DFT results

orthorhombic Nb2Bi2SrO9 [Cmc2_1, no. 36], (511) slab | r2SCAN | surface energy: 0.92 J/m2
Zr3SiO8 [I-42m], (100) surface | r2SCAN | surface energy: 1.50 J/m2
tetragonal Cu6CaGe2 [P4/mmm, no. 123], (113) slab | r2SCAN | surface energy: 1.24 J/m2
Mg3Se2S [Cmc21], (110) surface | r2SCAN | surface energy: 0.55 J/m2
orthorhombic Mn6UGe6 [Immm, no. 71], (010) slab | r2SCAN | surface energy: 1.48 J/m2
triclinic Ag13Cu27 [P1, no. 1], (01-1) slab | r2SCAN | surface energy: 1.32 J/m2
tetragonal Cd2AsBr [I-42d, no. 122], (110) slab | r2SCAN+rVV10 (remark: perhaps lowered by a distortion) | surface energy: 0.37 J/m2
orthorhombic HgCa2 [Pnma, no. 62], (201) slab | r2SCAN | surface energy: 0.62 J/m2
B2 NiMn [Pm-3m, no. 221], (110) slab | r2SCAN | surface energy: 2.03 J/m2
rhombohedral HfCs2Te3O12 [R-3m, no. 166], (02-21) slab | r2SCAN (remark: may be polar) | surface energy: 1.19 J/m2
tetragonal CuHfGe2 [P4/nmm, no. 129], (110) slab | r2SCAN | surface energy: 1.65 J/m2
monoclinic Zn3TeS2 [Cc, no. 9], (33-1) slab | r2SCAN | surface energy: 0.42 J/m2
tetragonal W7Ti [P4/mmm, no. 123], (113) slab | r2SCAN | surface energy: 3.68 J/m2
tetragonal CuTiSiAs [P4/nmm, no. 129], (001) slab | r2SCAN | surface energy: 1.33 J/m2
tetragonal PbCaF4 [P4/mmm, no. 123], (100) slab | r2SCAN | surface energy: 0.36 J/m2
ilmenite-type TiZnO3 [R-3, no. 148], (10-17) slab | r2SCAN+rVV10 | surface energy: 1.07 J/m2